DFT results

With DFT (PBEsol), we obtain for the wurtzite AlP (11-20) surface in P63mc, No. 186 (d_slab = 11.6 Å) a surface formation energy of 0.90 J/m^2. Calculations on the MnFe (11-20) surface in R-3m, No. 166 (d_slab = 6.1 Å) with DFT (PBEsol) (remark: doubtful: the cells may be in different spin or electronic states, so their differences needn't come from the stated change) yield a surface formation energy of 3.21 J/m^2. Calculations on the TiTaO4 (010) surface in P2/c, No. 13 (d_slab = 11.3 Å) with DFT (r2SCAN) yield a surface formation energy of 1.45 J/m^2. With rMS-RPBEl, we obtain for the Hf2CN (001) surface in I41/amd, No. 141 (d_slab = 9.1 Å) (remark: doubtful: it includes the strain energy of another functional's geometry) a surface formation energy of 1.54 J/m^2. With DFT (PBEsol), we obtain for the PdNi2P (001) surface in Cmcm, No. 63 (d_slab = 9.7 Å) a surface formation energy of 2.18 J/m^2. Calculations on the Co2Pt2Ni3 (100) surface in C2/m, No. 12 (d_slab = 4.0 Å) with DFT (r2SCAN) yield a surface formation energy of 2.31 J/m^2. Calculations on the (110) surface of Hf3Se4 in C2/m (13.7 Å film) with SCAN+rVV10 (remark: doubtful: it includes the strain energy of another functional's geometry) yield a surface formation energy of 0.97 J/m^2. Calculations on the AuBiTe (001) surface in P213, No. 198 (d_slab = 6.9 Å) with HSE12s (remark: doubtful: it includes the strain energy of another functional's geometry) yield a surface formation energy of 0.18 J/m^2. With DFT (r2SCAN), we obtain for the Ir2Rh (101) surface in I4/mmm, No. 139 (d_slab = 10.5 Å) a surface formation energy of 2.79 J/m^2. With DFT (PBEsol), we obtain for the (111) surface of Ni6In2C in Fm-3m (13.0 Å film) a surface formation energy of 1.52 J/m^2. Calculations on the Hf4InC2Sb (11-20) surface in P-6m2, No. 187 (d_slab = 6.7 Å) with HSEsol (remark: doubtful: it includes the strain energy of another functional's geometry) yield a surface formation energy of 2.22 J/m^2. With DFT (PBEsol), we obtain for the Ba2PtSi (010) surface in Amm2, No. 38 (d_slab = 7.5 Å) a surface formation energy of 0.76 J/m^2. With DFT-LDA, we obtain for the Ag4Zn5Al (110) surface in P4/mmm, No. 123 (d_slab = 7.9 Å) (remark: doubtful: it includes the strain energy of another functional's geometry) a surface formation energy of 1.25 J/m^2. Calculations on the gamma-LiFeO2 (001) surface in I41/amd, No. 141 (d_slab = 8.1 Å) with DFT (r2SCAN) yield a surface formation energy of 0.94 J/m^2. With DFT (PBEsol), we obtain for the (100) surface of Nb2Rh in I4/mcm (6.2 Å film) a surface formation energy of 2.64 J/m^2. With DFT (PBEsol), we obtain for the MoPAs (110) surface in C2/m, No. 12 (d_slab = 5.9 Å) a surface formation energy of 1.50 J/m^2.